Simulation summary

Calculations on La replacing In in bixbyite In2O3 (space group Ia-3, #206) (Wyckoff position 24d, coordinated by 6 O at an average distance of 2.19 Å) with DFT-r2SCAN (remark: this charge state isn't settled) yield a Bader charge of the La atom (defect charge +2) of 2.10 e.
Calculations on a top La atom (originally bonded to 8 Cl) carrying 1 NMe3 on LaCl3(10-10) (1.96 nm² cell) with r2SCAN+rVV10 yield a Bader charge of the La atom of 2.15 e, a total Bader charge of the ligands of 0.06 e, an outward displacement of the La atom of 0.32 Å, a length of the La atom's shortest bond to the surface of 2.91 Å and a number of the La atom's remaining bonds to the surface of 8.